| formula | symmetry | system | functional | work function [eV] |
|---|---|---|---|---|
| (010)-oriented CoNiSi₂ surface | #31 | 15.6 Å film | PBE | 4.90 |